Calculated properties

When Zr3TiNi4Ge4 (space group P-43m, no. 215) is calculated with DFT-PBEsol, the longitudinal wave speed c_L in a polycrystal is 6.063 km s⁻¹, the v_t (polycrystal) is 3.445 km s⁻¹ and the Θ_D (elastic) is 452.5 K.

We ran DFT-PBEsol on Ti2W10AlCu3 (space group Fmm2) and found that its longitudinal wave speed c_L in a polycrystal is 5.023 km s⁻¹, its v_t (polycrystal) is 2.560 km s⁻¹ and its Θ_D (elastic) is 347.8 K.